Simulation summary

compound; space group; system; method; remark; result
TiHf3B4; Pmm2; -; r2SCAN; -; electronic density of states near the Fermi level (within about 0.2 eV) 0.490 states/eV per atom
Ti4GeC2P; P-6m2; -; rev-vdW-DF2; doubtful: the average over energy may be far from the value at the Fermi level itself, and can even change the other way; electronic density of states near the Fermi level (within about 0.2 eV) 0.400 states/eV per atom
Rh2PtGa; P4/mmm; on the lattice of Rh2PtSn; N12; -; "electronic density of states near the Fermi level (within about 0.2 eV) 0.949 states/eV per atom; mean Fermi speed 3.571 10⁵ m/s"
CdO; Fm-3m; -; LDA; -; "electronic density of states near the Fermi level (within about 0.2 eV) 0.225 states/eV per atom; mean Fermi speed 2.299 10⁵ m/s"
hexagonal GaTe; P63/mmc; -; rVV10; -; electronic density of states near the Fermi level (within about 0.2 eV) 0.026 states/eV per atom
SrZn2P; I-4m2; on the lattice of SrAu2P; r2SCAN; -; "electronic density of states near the Fermi level (within about 0.2 eV) 0.349 states/eV per atom; mean Fermi speed 5.778 10⁵ m/s; direction-averaged ω_p 3.829 eV; intraband plasma frequency ω_p (E ∥ ab) 4.141 eV; unscreened plasma frequency along c 3.113 eV; orientationally averaged ρλ figure of merit 21.08 10⁻¹⁶ Ω m²"
HfSnSi2CGe3; Cm; -; LDA; -; electronic density of states near the Fermi level (within about 0.2 eV) 0.171 states/eV per atom
Co2C; Pnnm; -2.25% biaxial strain in the (001) plane; LAK; -; "electronic density of states near the Fermi level (within about 0.2 eV) 0.898 states/eV per atom; strain energy per atom 12.97 meV/atom; mean in-plane normal stress in the tension-positive convention -10.54 GPa"
V6RuMo; P4/mmm; -; HSE06; -; electronic density of states near the Fermi level (within about 0.2 eV) 0.805 states/eV per atom
TiMoS3Se; P3m1; -; GFN1-xTB (tight binding); doubtful: it relaxed to a cell whose proportions differ from the given one's by over 8%; electronic density of states near the Fermi level (within about 0.2 eV) 0.686 states/eV per atom
LaYSn2; P4/mmm; -; HISS; -; "electronic density of states near the Fermi level (within about 0.2 eV) 0.671 states/eV per atom; elastic stiffness coefficient c11 66.00 GPa; elastic stiffness coefficient c12 78.88 GPa; elastic stiffness coefficient c13 33.00 GPa; elastic stiffness coefficient c33 116.9 GPa; elastic stiffness coefficient c44 9.18 GPa"
BaAuNiGa; R3m; -; HSE06; -; "electronic density of states near the Fermi level (within about 0.2 eV) 0.566 states/eV per atom; mean Fermi speed 5.018 10⁵ m/s"
InGeSbTe3; P3m1; on the lattice of InGeGaTe3; LDA; -; electronic density of states near the Fermi level (within about 0.2 eV) 0.149 states/eV per atom
BeHf; Cmcm; -; SCAN; -; "electronic density of states near the Fermi level (within about 0.2 eV) 1.121 states/eV per atom; mean Fermi speed 2.955 10⁵ m/s"
Mg2Pd3Sn; P-3m1; -; HSE06; -; electronic density of states near the Fermi level (within about 0.2 eV) 0.307 states/eV per atom
NiW3B4; Cm; +3.6% shear strain between [100] and [010]; r2SCAN; -; "electronic density of states near the Fermi level (within about 0.2 eV) 0.339 states/eV per atom; strain energy per atom 7.750 meV/atom; τ 6.904 GPa"
Zr2NiPb; P21/m; -; HSE06; -; electronic density of states near the Fermi level (within about 0.2 eV) 0.646 states/eV per atom
Zn3STe2; P-3m1; -; WC; -; electronic density of states near the Fermi level (within about 0.2 eV) 0.371 states/eV per atom
Ti3Pt4; I4/mmm; -1.6% uniaxial strain along [100]; r2SCAN; -; "electronic density of states near the Fermi level (within about 0.2 eV) 0.717 states/eV per atom; strain energy per atom 1.067 meV/atom; σ_uniaxial (tensile > 0) -1.280 GPa"
BaPt2Zn2; I4/mmm; +3.38% shear strain between [100] and [001]; OFR2; -; electronic density of states near the Fermi level (within about 0.2 eV) 0.367 states/eV per atom
CuZr2As3; P-4m2; -; WC; -; electronic density of states near the Fermi level (within about 0.2 eV) 0.399 states/eV per atom
Pd3InC; Pm-3m; -; vdW-DF3-opt2; -; electronic density of states near the Fermi level (within about 0.2 eV) 0.391 states/eV per atom
Ti2WCu; P4/mmm; on the lattice of Ti2WAl; r2SCAN; -; "electronic density of states near the Fermi level (within about 0.2 eV) 0.972 states/eV per atom; mean Fermi speed 3.316 10⁵ m/s; direction-averaged ω_p 4.490 eV; intraband plasma frequency ω_p (E ∥ ab) 4.643 eV; unscreened plasma frequency along c 4.168 eV; orientationally averaged ρλ figure of merit 8.971 10⁻¹⁶ Ω m²"
PdSiTe; F-43m; on the lattice of PdGeTe; PBEsol+SOC; -; "electronic density of states near the Fermi level (within about 0.2 eV) 0.233 states/eV per atom; mean Fermi speed 4.953 10⁵ m/s"